Simulation summary

- orthorhombic sulfuryl chloride (space group Fdd2, #43), under an applied pressure of 6 GPa: rVV10 calculated VBM–CBM gap 3.43 eV
- trigonal Cs2KAt3 (space group P-3m1, #164): DFT (LDA) average electron effective mass 0.26 m₀
- cubic LiAg (space group Fd-3m, #227): rSCAN calculated VBM–CBM gap 0.00 eV
- hexagonal ScPd2Al3 (space group P6/mmm, #191): r2SCAN-L V/N 16.6 Å^3/atom